Simulation summary

crystal  symmetry  case  theory  remark  result
monoclinic hafnium(IV) oxide  -  Ti(Hf)–O(i) complex, charge -1, spin 1/2, about C1 symmetry, nucleus: Hf with 8 O at 2.06 to 2.31 Å, 2.18 Å from the atom with the most spin  HSE  this charge is never the stable one; the isotropic part lacks core polarization  ¹⁷⁷Hf isotropic hyperfine parameter a_iso -20.6 MHz; dipolar ¹⁷⁷Hf hyperfine coupling constant T (A∥ = a_iso + 2T) -0.72 MHz
ZrO2(-111) (monoclinic phase, bare surface)  -  etch step *OH + *OH → *O + H2O(g) (H2O forming from OH and a neighbouring OH; once the site has reacted with 2 HCl), 1.33 nm² supercell  RPBE//r2SCAN+rVV10  not checked against measurements; a better way to the gas may need less  desorption energy of the product molecule 1.14 eV
the reaction Ru(dmbd)(CO)3* → Ru(CH3C(CH2)C(CH2)CH2)(CO)3* + H* on Al-terminated RuAl(100) precovered with 1.9 CH3CH(CH2)CH3 per nm²  -  1.61 nm² cell, dmbd: 2,3-dimethylbutadiene  harmonic transition-state theory on rev-vdW-DF2  this method missed its lab check on clean surfaces' barriers; any barrier to entering the layer is left out; DFT didn't follow the whole path; may be too fast, as any rise to the separated fragments isn't counted  common logarithm of the reaction probability per surface collision from the gas phase at 300 °C, layer blocking not included -5.1
HI* → H* + I* on Br-precovered Mo(110) (6.2 Br/nm²)  -  supercell area of 1.12 nm²  rev-vdW-DF2  the saddle is mainly another motion than the bond's breaking  length of the breaking I-H bond in the transition state 1.67 angstrom; magnitude of the imaginary vibrational wavenumber at the saddle point, slab kept rigid 122 cm^-1; net charge on the adsorbate at the saddle point (Bader partitioning) 0.04 e; ZPE correction to E_a,fwd -0.02 eV
bare AlN(10-10) surface  -  surface Al atom (bonded to 3 N, and to N of the adsorbate; level with the adsorbate-free surface's top heavy atom) beside intact adsorbed Hf(NMe2)4, surface coverage 0.59 nm⁻²  PBEsol ΔSCF on r2SCAN+rVV10 geometries  its lab check passed, but had no case like this; partly dissociated, with a bond stretched by over 18%; its calibration, in a metal, may not carry over  Al 2p3/2 binding energy (referenced to the vacuum level of the adsorbate-free surface, calibrated to one measured line) 78.01 eV
free-standing Hf0.5Zr0.5O2 slab (parent phase: polar orthorhombic Pca21, orientation: (011), cation layers: 8)  -  polar axis c, Hf and Zr in alternate planes, with 1 × (O added as a peroxide) on each face per 37 Å² cell, faces named by its polarization as cut  r2SCAN on r2SCAN+rVV10 geometries  not checked against measurements; the film left that phase as it relaxed, and what it became depends on the search  surface excess energy per unit area relative to the parent crystal and gaseous O2 at 0 K, averaged over both sides 1.454 J/m^2; energy measured from the monoclinic (P21/c) bulk and a reservoir of free O2 at 0 K 479.8 meV per cation; vacuum level difference between the polar faces (positive minus negative) 0.01 eV
C on O's site with added H near the interface of amorphous SiO2 on amorphous InGaZnO4  -  4.0 Å into the amorphous InGaZnO4 from interface 1  HSE  one site in one model; includes a wider rearrangement of the stack; an unsure charge correction; its depth differs with its charge; not checked against measurements  binding energy of H relative to a free H atom (positive if bound), charge state +4 before and after binding 0.53 eV
clean CoSi2(111) with the surface stacking sequence Si/Co/Si  -  surface Si atom (bonded to 3 Co and 2 Si, and to Cl and W of the adsorbate; 0.1 Å below the adsorbate-free surface's top heavy atom) beside intact adsorbed WOCl4, surface coverage 0.91 nm⁻²  RPBE ΔSCF on r2SCAN+rVV10 geometries  its lab check passed, but had no case like this; partly dissociated, with a bond stretched by over 18%; at best metastable, as a reacted form is lower  binding energy of the Si 2p3/2 photoemission line (zero at the Fermi level, calibrated using one measured line) 99.33 eV; E_B(Si 2p3/2) − E_B(substrate Si 2p3/2) -0.17 eV
amorphous indium-gallium oxide (1:5 In:Ga)  -  O atom (neighbours Ga at 1.81 Å (which has 4 O), Ga at 1.91 Å (4 O), Ga at 2.01 Å (6 O); 3.63 Å from the defect) at an O vacancy (charge 0; the missing O was bonded to 3 Ga; nearest metals Ga at 1.4 Å, Ga at 1.8 Å, Ga at 2.2 Å, Ga at 3.4 Å and Ga at 3.4 Å)  r2SCAN ΔSCF  not checked against measurements; a learned potential made the glass  O 1s chemical shift in binding energy, referenced to the average of all O sites in the defect-free film 0.15 eV
a free-standing (100) film of 6 cation layers cut from polar orthorhombic (Pca21) ZrO2  -  polar axis c, 1×2 cell, bare, doped with 1 Y for Zr and 1 interstitial H per 51 Å² cell, dopants in the outermost cation layer  LDA on r2SCAN+rVV10 geometries  not checked against measurements; the doped film is only metastable  dissolution energy of bixbyite Y2O3 and H2O in the host, releasing monoclinic ZrO2 -1.548 eV per Y; Δ(E_vac,near − E_vac,far) on doping (faces near to and far from the dopants) -1.12 eV
m-phase (P21/c) Hf0.5Zr0.5O2(001) capacitor with Pt(110) top and bottom electrodes shorted together  -  8 cation planes thick, ordered alloy, clamped to the polar phase's lattice, twofold axis a along the polar phase's long axis, fcc Pt strained to fit the film, abrupt single-domain model, at the wider of its two interfaces  r2SCAN+rVV10  not checked against measurements; the electrode is strained by up to 5.7%; an electrode reconstructed  interlayer spacing between the last cation layer of the film and the first electrode layer 2.57 angstrom; corrugation of the electrode plane nearest the film 0.91 angstrom; areal charge density σ of the nearer electrode half from Bader analysis -0.54 e/nm²; average net Bader charge of the outermost O in the film -1.15 e; signed distance from the film's outermost cation plane to its outermost oxygen atom (outward positive) 1.19 angstrom
beta-gallium sesquioxide  C2/m  Hf(Ga)–V(Ga) complex, charge -1, spin 1/2, on the Ga site with 4 O at a mean 1.84 Å and the Ga site with 4 O at a mean 1.84 Å, about Cs symmetry, nucleus: Hf with 6 O at 2.04 to 2.08 Å, part of the defect, 3.74 Å from the atom with the most spin  PBEsol on HSE06 geometries  this charge is never the stable one; the isotropic part lacks core polarization  ¹⁷⁷Hf isotropic hyperfine parameter a_iso -0.83 MHz; dipolar ¹⁷⁷Hf hyperfine coupling constant T (A∥ = a_iso + 2T) 0.08 MHz
α-cristobalite SiO2(101) with 4.9 NH2 per nm²  -  etch step (*O)SiF3 + HF(g) + H2O(g) → *OH + H2O(g) + SiF4(g) (HF breaking the last Si-O back bond, with H2O as the proton's relay; once the site has reacted with 2 HF), cell area 1.63 nm²  HSE06-D3(BJ)//r2SCAN+rVV10 with a CCSD(T) cluster correction  r2SCAN+rVV10 missed its lab check on barriers; a better way to the gas may need less; a higher saddle may lie on the way; a lower path may exist; a proton is already shared or passed in the adsorbed state; the saddle covers only a later part of the step; the surface is metastable, as it has a lower form  overall energy barrier (largest increase from any state to a subsequent one, including desorption) 1.20 eV
Ru2Al3  I4/mmm  Cu on Ru's site  r²SCAN  not checked against measurements  solution energy of Cu relative to bulk Cu and bulk Ru 1.21 eV
orthorhombic iridium monosilicide  Pnma  interstitial Rh diffusion, c > a > b  RPBE on r2SCAN geometries  not checked against measurements  diffusion barrier along [010] 1.58 eV; activation energy for migration in three dimensions 2.34 eV; formation energy of the highest transition state for Rh migration, referenced to bulk Rh 3.16 eV; ΔE (true interstitial − most stable form, on a host atom's site) 0.08 eV; direct interstitial hopping barrier (no intermediate substitutional configuration) 1.99 eV
a free-standing (111) film of 6 cation layers cut from monoclinic (P21/c) ZrO2  -  bare, doped with 2 Al for Zr and 1 O vacancy per 49 Å² cell, dopants in the outermost cation layer  r2SCAN+rVV10  not checked against measurements  mean Al ECoN 3.95; avg. bond length (Al) 1.789 angstrom; average Bader effective charge of Al 2.48 e; shortest Al–Al distance 3.37 angstrom; shortest Al–V_O distance 2.47 angstrom; mean change of the bond vectors well away from the dopants 0.01 angstrom